crystal	symmetry	measured	theory	theoretical SOC-corrected minimum direct gap [eV]
Tl8Se3Br2	C2/m	-	r2SCAN+rVV10	0.85
Tl2Cd2TeO6	C2/m	-	DFT (r2SCAN)	1.85
cubic perovskite CsHgF3	Pm-3m, No. 221	-	DFT (r2SCAN)	3.39
KLiY2Te4	Cmcm, No. 63	-	r2SCAN+rVV10	1.41
Rb2ZnBiH	P21/m, No. 11	-	r2SCAN+rVV10	1.18
C12H12Cl3N2Sb	P-1, No. 2	-	r2SCAN+rVV10	2.87
Rb2Li4BiSb	Pmm2	-	r2SCAN+rVV10	0.75
YPaN2Te	I4mm, No. 107	-	DFT (r2SCAN)	1.33
Rb2Na2BaSb2	R-3m	-	r2SCAN+rVV10	1.08
Te5Br2	C2/c, No. 15	-	r2SCAN+rVV10	0.74
TlSr2AcS4	P2/m	-	r2SCAN+rVV10	1.80
SnS (stannous sulfide)	P-1, No. 2	SnS (α, orthorhombic): smallest direct gap = 1.3 eV	r2SCAN+rVV10	1.28
RbTl2Sn2I7	Imm2, No. 44	-	r2SCAN+rVV10	1.30
Ta4S9Br8	I4mm, No. 107	-	r2SCAN+rVV10	1.41
Ga2AlAsTe3	Cm, No. 8	-	r2SCAN+rVV10	0.40
GaSbO4 (gallium antimonate)	I41md, No. 109	-	DFT (r2SCAN)	1.73
TlPbSCl	P3m1, No. 156	-	r2SCAN+rVV10	1.09
(NH4)2SnP4O13	P-1, No. 2	-	r2SCAN+rVV10	5.08
TlNbF6	R-3, No. 148	-	DFT (r2SCAN)	4.48
NaZnHf2F11	C2/m	-	DFT (r2SCAN)	7.16
NaPbBrF2	P4mm, No. 99	-	DFT (r2SCAN)	3.80
LiTlAl2Br8	P-3, No. 147	-	r2SCAN+rVV10	4.22
K2Mg2SbP	P4mm, No. 99	-	r2SCAN+rVV10	1.57
Rb5LiSb2	P63/mmc, No. 194	-	r2SCAN+rVV10	0.59
Rb2UO2I4	C2/m, No. 12	-	r2SCAN+rVV10	1.27
AcBeGaO4	I-4	-	DFT (r2SCAN)	4.23
RbIBrF	R3m, No. 160	-	r2SCAN+rVV10	1.89
Tl2PdBr3F	Amm2	-	r2SCAN+rVV10	1.20
RbNa2AcCl6	R3, No. 146	-	r2SCAN+rVV10	5.70
Tl2PdF6	P-3m1, No. 164	-	DFT (r2SCAN)	2.10
ThGeO4 (thorium orthogermanate)	I41/a, No. 88	-	DFT (r2SCAN)	4.87
Ca2SnSe4	Cmmm, No. 65	-	r2SCAN+rVV10	0.64